Simulation summary

When the gas-phase dissociative ionization e⁻ + GeH2Me2 → GeHMe2 + H⁺ + 2 e⁻ is calculated with r2SCAN-D4//ωB97X-D3(BJ) (remark: not checked against measurements), the thermochemical threshold energy at 0 K is 17.10 eV.

When the solute Cd on the (111) surface of Ni in Fm-3m (unreconstructed, with the A step (close-packed, with a square microfacet), on the vicinal (557) surface with terraces 12.0 Å wide, one Cd per 7.3 Å of step, with Cd attached to the step as an adatom) is calculated with DFT (PBEsol), the magnetic moment of Cd is 0.0 μB.

When gaseous Rh(C5Me5) (name: (pentamethylcyclopentadienyl)rhodium) is calculated with PBE0-D3(BJ)//ωB97X-D3(BJ) (remark: the singlet is spin-contaminated, so the true gap is probably about twice this), the electronic energy of the singlet relative to the triplet is 0.24 eV.

When a Ga atom (bonded to 5 O at 1.83 to 2.14 Å) in amorphous oxide with a metal composition of In:Ga:Zn = 1:2:1 (sample 3, generated by quenching, no defect introduced) is calculated with r2SCAN with semicore states (remark: such values missed their lab check; a learned potential made the glass), the quadrupole coupling C_Q of ⁷¹Ga is -27.7 MHz.

We ran HSE06 on r2SCAN+rVV10 geometries on a free-standing (111) film of 2 cation layers cut from polar orthorhombic (Pca21) ZrO2 (polar axis c, with 1 × (OH⁻ added on the positive face and H⁺ added on the negative face) per 46 Å² cell) (remark: this method missed its lab check; sensitive to the arrangement of H; the k-mesh can miss a band edge) and found that its ionisation energy (from the bulk band edge, polarization's positive face) is 7.61 eV and its ionisation energy (from the bulk band edge, polarization's negative face) is 7.27 eV.

When the reaction O-H* + Sn(OMe)4 → O-Sn(OMe)3* + MeOH (first ligand exchange) on hydroxylated wurtzite ZnO(0001) (5.6 bridging OH nm⁻²) (1.08 nm² slab cell) is calculated with r2SCAN+rVV10 (remark: not checked against measurements; other bonds change too; the polar slab has an unscreened field), the adsorption energy before reaction (negative if bound) is -3.35 eV.

We ran r2SCAN molecular dynamics on a knocked-on arsenic atom in cubic gallium arsenide in F-43m, no. 216 (144-atom cell, T = 0 K, struck atom bound to 4 Ga atoms, initial momentum tilted about 3° from [110] and 33° from the direction of a bonding partner, As atom 4.0 Å forward along the recoil axis at a lateral offset of 0.2 Å) (remark: not checked against measurements; from the kinematics of one head-on collision with a free atom) and found that its minimum H ion energy to give the threshold recoil (for any lasting damage) is 496 eV, its minimum He ion energy to give the threshold recoil (for any lasting damage) is 135 eV, its minimum B ion energy to give the threshold recoil (for any lasting damage) is 59.0 eV, its minimum F ion energy to give the threshold recoil (for any lasting damage) is 40.3 eV, its minimum Ar ion energy to give the threshold recoil (for any lasting damage) is 28.7 eV and its minimum As ion energy to give the threshold recoil (for any lasting damage) is 26.0 eV.

When an O atom (bonded to 1 Ga and 2 Zn; 3.07 Å from the defect) at an O vacancy holding two H (charge +2; as one H on metal and a hydroxyl; the missing O was bonded to 2 In, 1 Ga and 1 Zn; nearest metals Ga at 1.7 Å, Zn at 2.2 Å, In at 2.3 Å, In at 2.3 Å and In at 3.7 Å) in amorphous InGaZnO4 (cooled at 270 K/ps) is calculated with DFT (r2SCAN) (remark: not checked against measurements; a learned potential made the glass; without the cell's charged background, about 0.2 eV higher per unit of positive charge; with the core hole its sign may differ), the initial-state O 1s binding-energy shift (relative to its element's mean in the defect-free film) is -0.49 eV and the initial-state O 1s binding-energy shift (relative to the same atom without the defect) is -0.08 eV.

When an O atom (neighbours Zn at 1.96 Å (which has 4 O), Zn at 2.13 Å (4 O), In at 2.17 Å (5 O), In at 2.30 Å (4 O); 2.91 Å from the defect) at an O vacancy holding one H (charge 0; as H on metal; the missing O was bonded to 2 In and 2 Zn; nearest metals In at 1.8 Å, In at 2.0 Å, In at 2.5 Å, Zn at 2.5 Å and Zn at 2.8 Å) in amorphous In-Ga-Zn oxide (In:Ga:Zn = 5:1:6) is calculated with HSE06 on r2SCAN geometries (remark: not checked against measurements; a learned potential made the glass; it may ionize in a larger cell; this form is never the stable one in HSE06), the isotropic ¹⁷O hyperfine coupling is -64.7 MHz, the principal ¹⁷O hyperfine value (smallest in size) is -54.5 MHz, the principal ¹⁷O hyperfine value (middle in size) is -54.7 MHz and the principal ¹⁷O hyperfine value (largest in size) is -84.8 MHz.

We ran transition-state theory with Eckart tunneling on PW6B95-D3(BJ)//ωB97X-D3(BJ) on the gas-phase reaction Hf(CH3O)(MeCp)2(CH3) + cyclo[NHSiH2NHSiH2] → Hf(NHSiH2NHSiH2OCH3)(MeCp)2(CH3) (second reactant: a molecular model of a silazane ring of two Si; surface modeled: silicon nitride) (remark: not checked against measurements; a structure keeps a stray imaginary mode; overstated, as the saddle lies below the reactants) and found that its log10 of the rate constant in cm³ molecule⁻¹ s⁻¹ (100 °C, high-pressure limit) is -14.9, its log10 of the rate constant in cm³ molecule⁻¹ s⁻¹ (200 °C, high-pressure limit) is -15.3, its log10 of the rate constant in cm³ molecule⁻¹ s⁻¹ (300 °C, high-pressure limit) is -15.5 and its log10 of the rate constant in cm³ molecule⁻¹ s⁻¹ (400 °C, high-pressure limit) is -15.6.

When a freestanding nanowire (growth direction [100], diameter 1.09 nm) of orthorhombic nickel monosilicide in Pnma, no. 62 (Ni20Si20 per period, 40 atoms in total) is calculated with RPBE on rescaled r2SCAN geometries (remark: not checked against measurements; partly reconstructed from the ideal cut), the excess energy over the bulk crystal (0 K) is 0.437 eV/atom and the excess energy per nominal surface area (0 K) is 1.55 J/m².

When Al substituting for Ni at the metastable form of the coincidence interface of NiAl(110) with N-terminated wurtzite AlN(000-1) (one antisite atom per 0.93 nm², matched at 8:11 surface cells, rotated by 12.4°, AlN strained by 3.7% and -2.7%) is calculated with DFT (r2SCAN) (remark: not checked against measurements; an idealized interface, with no sites tried inside the AlN; the clean interface may be only metastable), the segregation energy from a substitutional site in bulk NiAl (negative if bound) (most stable site) is -2.62 eV.

We ran ωB97M-V//ωB97X-D3(BJ) on gaseous ZnH(SiMe3) (name: hydrido(trimethylsilyl)zinc) and found that its root-mean-square radius of the orbital emptied by vertical ionization is 2.2 Å.

When the reaction Mo(PF3)3* → Mo(PF3)2* + PF3* on Mo(110) is calculated with r2SCAN+rVV10//rev-vdW-DF2 (remark: this method puts whole depositions too far uphill), the reaction energy (each species adsorbed separately) is -1.05 eV.

We ran RPBE ΔSCF on r2SCAN+rVV10 geometries on a surface Ru atom (bonded to H, 6 Al and 4 Ru; level with the adsorbate-free surface's top heavy atom; one of 2 alike) beside reacted SiH3(NMe2) (split into C2H7NSi (on Al and Ru) and 2 × H (on Ru)) on clean RuAl(110) slab (θ = 1.00 nm⁻²) (remark: its lab check passed, but had no case like this; its calibration, in a metal, may not carry over; other products may be lower) and found that its core-level Ru 3d5/2 binding energy (from the Fermi level, calibrated to one measured line) is 278.68 eV.

When an interstitial C atom neighboring a substitutional Pt impurity in diamond cubic silicon in Fd-3m, no. 227 (charge +1, spin 1/2, about Cs symmetry, nucleus: Si with 4 Si at 2.34 to 2.37 Å, 3.43 Å from the atom with the most spin, mean of 2 alike) is calculated with hybrid DFT (HSE06) (remark: the isotropic part lacks core polarization), the isotropic ²⁹Si hyperfine coupling a is -22.2 MHz and the axial ²⁹Si hyperfine coupling b (A∥ = a + 2b) is -3.62 MHz.

We ran RPBE//rev-vdW-DF2 on the dissociation of adsorbed CO2 into adsorbed CO and O on C-precovered Ir(111) (3.9 C atoms per nm²) (simulation cell of 1.03 nm² in the surface plane) (remark: the search may have missed a lower arrangement of the layer; the reactant is unbound in this method, so this means little) and found that its activation barrier from the adsorbed reactant is 1.48 eV.

When the dissociative ionization channel e⁻ + Zn(O2CH) → O2CH⁺ + Zn + 2e⁻ (gas phase, rearranged cation) is calculated with ωB97M-V//ωB97X-D3(BJ) (remark: not checked against measurements), the thermochemical threshold energy at 0 K is 9.61 eV.

When adsorbed HI + adsorbed F → adsorbed HF + adsorbed I over Rh(111) is calculated with harmonic transition-state theory on r2SCAN+rVV10//rev-vdW-DF2 (remark: the same calculation in rev-vdW-DF2 missed its lab check on barriers; no saddle, as the path falls straight to the products; the slab's lower magnetic state isn't used), the log10 of the backward rate constant in s⁻¹ (300 °C, per site at unit coverages) is -2.6.

We ran hybrid DFT (HSE06) on Ta on Ga's site in wurtzite GaN in P63mc (net spin 0 μB at charge +2 and 1 μB at charge +1) (remark: such values missed their lab check) and found that its relaxation energy (charge +2, from the geometry of charge +1) is 0.68 eV, its Huang Rhys factor (charge +2, from the geometry of charge +1) is 16, its effective phonon energy (charge +2, along the +2/+1 configuration coordinate) is 38 meV, its effective phonon energy (charge +1, along the +2/+1 configuration coordinate) is 35 meV and its emission width at 0 K (hole capture at charge +1) is 0.43 eV.

When the aqueous conversion of [Hf(C3H2O4)2(H2O)3] (distorted pentagonal bipyramidal, singlet, ligand bound by 4 carboxyl O) to [Hf(C3H2O4)(C3H3O4)(OH)(H2O)3] (pentagonal bipyramidal, singlet, ligand bound by 3 carboxyl O, protonated at carboxyl O) (balanced by liquid water; ligand, in any protonation state: malonate) is calculated with LC-ωPBE-D3(BJ)/SMD//B3LYP-D4 with no outer waters (remark: not checked against measurements), the standard Gibbs energy change at 25 °C is 15.2 kJ/mol.

We ran LC-ωPBE-D3(BJ)/SMD//B3LYP-D4 on the aqueous cleavage of the In-O bond of [In(OH)3-OSi(OH)3]⁻ (a cluster model of a silicate of In) by water (hydrolyzed in pure water, 3 more waters included explicitly) (remark: this method missed its lab check; the metal has fewer neighbors than in many solids, so may react far more easily than its film; the metal may hold too few waters; ωB97M-V's barriers on metals are below measured ones; forms with a further bridge, which can be much lower, were left out) and found that its Gibbs energy barrier at 25 °C (largest rise from the reactants or any minimum reached first) is 24.0 kJ/mol and its log10 of the Eyring rate per bond in s⁻¹ (25 °C, in pure water) is 8.6.

We ran a collision-limit estimate on CCSD(T)//PBE0-D3(BJ) on the gas-phase reaction Mg(NMe2)2 → Mg(NMe2) + NMe2 (remark: not checked against measurements) and found that its log10 of an upper bound on the high-pressure rate constant in s⁻¹ (200 °C) is -12.1, its log10 of an upper bound on the high-pressure rate constant in s⁻¹ (300 °C) is -6.6 and its log10 of an upper bound on the high-pressure rate constant in s⁻¹ (400 °C) is -2.7.

We ran CCSD(T)//ωB97X-D3(BJ) on the gas-phase dissociative electron attachment e⁻ + HCOOH → O2CH⁻ + H (parent molecule: formic acid) (remark: not checked against measurements) and found that its thermochemical threshold energy at 0 K is 1.25 eV.

When MoO2Cl2 adsorbed on a full inhibitor layer of 2,2,6,6-tetramethyl-3,5-heptanedione (enol) (bound by Hthd + OH* → C11H19O2* + H2O; 1.4 per nm²), less one molecule per cell, on amorphous SiO2 film surface with an areal OH density of 4.1/nm² (lateral cell area: 1.45 nm²) is calculated with r2SCAN+rVV10 (remark: one patch of a glass that a learned potential made; the slab has a lower form), the shortest distance from the molecule's Mo to the surface's O is 2.35 Å, the height of the precursor's Mo above the undisturbed layer's top heavy atom is -0.9 Å and the net Bader charge of the adsorbed molecule is -0.06 e.

We ran ωB97X-D3(BJ) on gaseous Zr(NH2)3(NMe2)⁺ (doublet, cation of: triamido(dimethylamido)zirconium) and found that its Hirshfeld charge on the Zr atom is 0.86 e, its Hirshfeld charge on each amido ligand is -0.09 e, its Hirshfeld charge on the dimethylamido ligand is 0.41 e, its Hirshfeld spin population on the Zr atom is 0.01, its Hirshfeld spin population on each amido ligand is 0.03 and its Hirshfeld spin population on the dimethylamido ligand is 0.94.

When SiGe:Al (F-43m, [Al] = 1.5×10²¹ cm⁻³, 6.25% of the Ge sublattice) (ordered alloy supercell, periodic charge-neutral doping, pristine r2SCAN lattice constants, SOC not included) is calculated with LAK on r2SCAN geometries (remark: the same calculation in HSE06 missed its lab check), the optical effective mass (undoped host with as many holes in rigid bands) is 0.363 m_e and the unscreened plasma energy (undoped host with as many holes in rigid bands) is 2.36 eV.

We ran HISS on nitrogen substituting for oxygen in amorphous indium gallium zinc oxide (In:Ga:Zn = 2:2:1) (O position with first-shell Ga at 1.85, 1.86 Å and In at 2.25 Å in the undefected host, EF at the CB minimum, (1/2)N2 and (1/2)O2 as energy references) (remark: a learned potential made the glass; not checked against measurements, and a related check on crystals missed; a single hole may be bound too weakly; one site in one model) and found that its formation energy (charge 0) is 4.70 eV.

We ran r2SCAN on HSE06 geometries on an O vacancy neighboring a C substitutional on O in beta-gallium(III) oxide (charge +1, spin 1/2, on the O site with 3 Ga at a mean 1.91 Å and the O site with 4 Ga at a mean 2.01 Å, about Cs symmetry, nucleus: O with 3 Ga at 1.82 to 1.96 Å, 2.82 Å from the atom with the most spin, mean of 2 alike) (remark: this charge is never the stable one; in a test radical the isotropic part was over 25% off the all-electron value) and found that its isotropic ¹⁷O hyperfine coupling a is -26.4 MHz and its axial ¹⁷O hyperfine coupling b (A∥ = a + 2b) is -4.13 MHz.

When the reaction Hf(NMe2)4 → HfC8H24N4(H)* (in which the surface's O-H bond parts, with what it took from the surface in brackets; Hf(NMe2)4 = tetrakis(dimethylamido)hafnium) at a full inhibitor layer of methanesulfonic acid (bound by MeSO3H + OH* → CH3SO3* + H2O; 4.2 per nm²) on amorphous HfO2 with 6.7 OH per nm² (1.19 nm² cell, gas at 10 Pa) is calculated with transition-state theory on optB88-vdW//r2SCAN+rVV10 (remark: not checked against measurements; a product has no bond to the surface, and might desorb; one patch of a glass that a learned potential made; other bonds change too; the product can fall back, so it assumes a further step that takes 1 s; with estimated vibrations), the log10 of the net rate per site in s⁻¹, ignoring competing reactions (150 °C) is -13.8, the log10 of the net rate per site in s⁻¹, ignoring competing reactions (250 °C) is -14.0 and the log10 of the net rate per site in s⁻¹, ignoring competing reactions (350 °C) is -15.1.

We ran hybrid DFT (HSE06) on a peroxo species hosting self-trapped holes (charge state +2) in the amorphous phase of In2O3 (on atoms within a few angstroms of one oxygen site at the valence band top, originally bonded to indium atoms at 2.03, 2.07 and 2.07 Å) (remark: a learned potential made the glass; not checked against measurements, and a related check on crystals missed; a single hole may be bound too weakly; one site in one model) and found that its effective correlation energy U is -0.90 eV.

We ran ωB97M-V//ωB97X-D3(BJ) on the gas-phase dissociation GaMe(OH2)⁺ → Ga(OH2) + CH3⁺ (remark: not checked against measurements) and found that its dissociation energy at 0 K is 5.45 eV.